Simulation summary

* interstitial H in amorphous In-Ga-Mg-O with an In:Ga:Mg atomic ratio of 1:1:1, mean of O bonded to 1 Ga and 3 Mg: r2SCAN (remark: a learned potential made the glass; not checked against measurements) energy relative to the average O site (charge +1) -0.10 eV